Compound & Symmetry & Case & Method & Result \\
\hline
monoclinic LiAgCu$_{16}$ & C2/m, monoclinic & - & r2SCAN & average DOS within approximately ±0.4 eV of the Fermi level 0.286 states/eV per atom; alloy formation enthalpy from the I4/mmm parent compounds LiCu$_{8}$ and AgCu$_{8}$ 2.476 meV/atom \\
D019 MoCo$_{3}$ & - & substitutional Ag impurity at the Co site, 1 in 18 & PBEsol & average DOS within approximately ±0.4 eV of the Fermi level 0.945 states/eV per atom; spin polarization around the Fermi energy -2.74 %; total spin moment per cell 3.744 Bohr magnetons; largest local magnetic moment (spin contribution) 0.347 Bohr magnetons \\